crystal, case, theory, remark, result
gaseous Si(OMe)(OEt), name: ethoxo(methoxo)silicon, G0W0@ωB97X-D3(BJ)//ωB97X-D3(BJ), not checked against measurements, "binding energy of occupied level 14 (counted from the highest, with levels of like energy grouped) 20.7 eV; binding energy of occupied level 15 (counted from the highest, with levels of like energy grouped) 22.7 eV; binding energy of occupied level 16 (counted from the highest, with levels of like energy grouped) 24.2 eV; binding energy of occupied level 17 (counted from the highest, with levels of like energy grouped) 30.8 eV; binding energy of occupied level 18 (counted from the highest, with levels of like energy grouped) 31.4 eV"
gaseous InH2(hmds), name: (bis(trimethylsilyl)amido)dihydridoindium, G0W0@ωB97X-D3(BJ)//ωB97X-D3(BJ), not checked against measurements, "binding energy of occupied level 14 (counted from the highest, with levels of like energy grouped) 22.3 eV; binding energy of occupied level 15 (counted from the highest, with levels of like energy grouped) 22.8 eV; binding energy of occupied level 16 (counted from the highest, with levels of like energy grouped) 23.8 eV; binding energy of occupied level 17 (counted from the highest, with levels of like energy grouped) 24.5 eV; binding energy of occupied level 18 (counted from the highest, with levels of like energy grouped) 25.1 eV"
gaseous Sn(Me-amd)2, "name: bis(N,N'-dimethylacetamidinato)tin", G0W0@ωB97X-D3(BJ)//ωB97X-D3(BJ), not checked against measurements, "binding energy of occupied level 14 (counted from the highest, with levels of like energy grouped) 16.1 eV; binding energy of occupied level 15 (counted from the highest, with levels of like energy grouped) 16.2 eV; binding energy of occupied level 16 (counted from the highest, with levels of like energy grouped) 16.9 eV; binding energy of occupied level 17 (counted from the highest, with levels of like energy grouped) 17.3 eV; binding energy of occupied level 18 (counted from the highest, with levels of like energy grouped) 20.9 eV; binding energy of occupied level 19 (counted from the highest, with levels of like energy grouped) 22.7 eV"
gaseous Sb(tBu)Cl2, name: (tert-butyl)dichloroantimony, G0W0@ωB97X-D3(BJ)//ωB97X-D3(BJ), not checked against measurements, "binding energy of occupied level 14 (counted from the highest, with levels of like energy grouped) 19.0 eV; binding energy of occupied level 15 (counted from the highest, with levels of like energy grouped) 22.7 eV; binding energy of occupied level 16 (counted from the highest, with levels of like energy grouped) 24.5 eV; binding energy of occupied level 17 (counted from the highest, with levels of like energy grouped) 25.1 eV; binding energy of occupied level 18 (counted from the highest, with levels of like energy grouped) 25.8 eV"
gaseous ZnMe2(SMe2), name: (dimethyl sulfide)dimethylzinc, G0W0@ωB97X-D3(BJ)//ωB97X-D3(BJ), not checked against measurements, "binding energy of occupied level 14 (counted from the highest, with levels of like energy grouped) 15.9 eV; binding energy of occupied level 15 (counted from the highest, with levels of like energy grouped) 20.1 eV; binding energy of occupied level 16 (counted from the highest, with levels of like energy grouped) 21.0 eV; binding energy of occupied level 17 (counted from the highest, with levels of like energy grouped) 21.2 eV; binding energy of occupied level 18 (counted from the highest, with levels of like energy grouped) 23.4 eV; binding energy of occupied level 19 (counted from the highest, with levels of like energy grouped) 25.6 eV"
gaseous GaCpMe2, name: (cyclopentadienyl)dimethylgallium, G0W0@ωB97X-D3(BJ)//ωB97X-D3(BJ), not checked against measurements, "binding energy of occupied level 14 (counted from the highest, with levels of like energy grouped) 26.6 eV"
gaseous SbH(NEtMe)2, name: bis(ethylmethylamido)hydridoantimony, G0W0@ωB97X-D3(BJ)//ωB97X-D3(BJ), not checked against measurements, "binding energy of occupied level 14 (counted from the highest, with levels of like energy grouped) 17.8 eV; binding energy of occupied level 15 (counted from the highest, with levels of like energy grouped) 19.2 eV; binding energy of occupied level 16 (counted from the highest, with levels of like energy grouped) 19.7 eV; binding energy of occupied level 17 (counted from the highest, with levels of like energy grouped) 21.7 eV; binding energy of occupied level 18 (counted from the highest, with levels of like energy grouped) 23.8 eV; binding energy of occupied level 19 (counted from the highest, with levels of like energy grouped) 27.3 eV"
gaseous S(OEt)2, name: diethoxosulfur, G0W0@ωB97X-D3(BJ)//ωB97X-D3(BJ), not checked against measurements, "binding energy of occupied level 14 (counted from the highest, with levels of like energy grouped) 20.8 eV; binding energy of occupied level 15 (counted from the highest, with levels of like energy grouped) 21.6 eV; binding energy of occupied level 16 (counted from the highest, with levels of like energy grouped) 24.4 eV; binding energy of occupied level 17 (counted from the highest, with levels of like energy grouped) 24.9 eV; binding energy of occupied level 18 (counted from the highest, with levels of like energy grouped) 31.4 eV; binding energy of occupied level 19 (counted from the highest, with levels of like energy grouped) 32.7 eV"